DFT results

With PBE, we obtain for ordered Zr0.5Ti0.5O2 in Pmn2_1 a longest distance from Zr to its first shell of neighbours of 2.129 Å.
With r²SCAN, we obtain for ZrNb2N3 in Immm (-2% biaxial strain in the (001) plane) a longest distance from Zr to its first shell of neighbours of 2.196 Å and a strain normal to the (001) plane of 2.024 %.
Calculations on C2Hf3N2Zr in C2/m ((001) plane strained biaxially by +2.4%) with PBE yield a longest distance from Zr to its first shell of neighbours of 2.380 Å and a strain normal to the (001) plane of -1.135 %.
With PBEsol, we obtain for MoN4W2Zr in P2/m (-0.8% uniaxial deformation along [100]) a longest distance from Zr to its first shell of neighbours of 2.253 Å and a mean transverse strain of 0.222 %.
With PBEsol, we obtain for Al2NiZnZr2 in C2/m ((001) plane strained biaxially by -1%) a longest distance from Zr to its first shell of neighbours of 3.405 Å and a strain normal to the (001) plane of 0.991 %.
With PBEsol, we obtain for GeO4Zr in Cmmm (4.5 GPa) a longest distance from Zr to its first shell of neighbours of 2.095 Å and a change in volume of -1.965 %.
Calculations on Hf3Zr2C4N in Cm (-1% biaxial strain in the (100) plane) with PBEsol yield a longest distance from Zr to its first shell of neighbours of 2.328 Å and a strain normal to the (100) plane of 0.513 %.
Calculations on N2OZr2 in P2_1/m ((001) plane strained biaxially by +3%) with PBE yield a longest distance from Zr to its first shell of neighbours of 2.454 Å and a strain normal to the (001) plane of -2.199 %.